Calculated properties

At the PBEsol ΔSCF on r2SCAN+rVV10 geometries level, a surface Al atom (bonded to 3 O, and to N of the adsorbate; 0.5 Å above the adsorbate-free surface's top heavy atom) beside the adsorbed product of the step SiMe2(NMe2)2 → SiMe2(NMe2)* + NMe2* on bare alpha-Al<sub>2</sub>O<sub>3</sub> (0001) (θ = 0.73 nm⁻²) (remark: its lab check passed, but had no case like this; the product may have lower forms) shows an Al 2p3/2 CLS relative to the substrate component of -1.38 eV.

At the PBEsol ΔSCF on r2SCAN+rVV10 geometries level, an Al atom (in AlCl2; bonded to 2 Cl, and to 2 Ru of the surface) of reacted AlCl3 (split into AlCl2 (on Ru) and Cl (on Al and Ru)) on bare (110) face of RuAl (θ = 1.00 nm⁻²) (remark: its lab check passed, but had no case like this; other products may be lower) shows an Al 2p3/2 CLS relative to the substrate component of 1.62 eV.

According to PBEsol ΔSCF on r2SCAN+rVV10 geometries, a surface Al atom (bonded to 3 N, and to O of the adsorbate; 0.1 Å above the adsorbate-free surface's top heavy atom; one of 2 alike) beside reacted acetylacetone (enol) (split into C5H7O2 (on Al and N) and H (on N)) on bare AlN(10-10) (coverage 1.08 per nm²) (remark: its lab check passed, but had no case like this; other products may be lower) has an Al 2p3/2 CLS relative to the substrate component of 0.46 eV.

At the r2SCAN ΔSCF on r2SCAN+rVV10 geometries level, an Al atom (bonded to C and 2 Cl, and to Ni of the surface) of intact adsorbed AlMeCl2 on bare (110) face of NiAl (θ = 1.08 nm⁻²) (remark: not checked against measurements) shows a core-level Al 2p3/2 binding-energy shift (relative to Al bonded to C and 2 Cl in gaseous AlMeCl2, after adding the adsorbate-free surface's work function) of -3.41 eV, an initial-state part of the Al 2p3/2 shift (relative to Al bonded to C and 2 Cl in gaseous AlMeCl2, after adding the adsorbate-free surface's work function) of -0.56 eV and a final-state (screening) part of the Al 2p3/2 shift (relative to Al bonded to C and 2 Cl in gaseous AlMeCl2, after adding the adsorbate-free surface's work function) of -2.85 eV.